Simulation summary

4H-silicon carbide, Si–N complex (Si<sub>C</sub>–N<sub>C</sub>), 4H polytype, charge 0, spin 1/2, on the hexagonal site of C and the quasi-cubic site of C, about Cs symmetry, nucleus: Si with 3 C at 1.87 to 1.90 Å and 1 N at 1.88 Å, 2.78 Å from the atom with the most spin
functional: HSE06
remark: this charge is never the stable one; the isotropic part lacks core polarization
²⁹Si isotropic hyperfine coupling constant: -7.75 MHz
b(²⁹Si) (A∥ = a + 2b): -6.93 MHz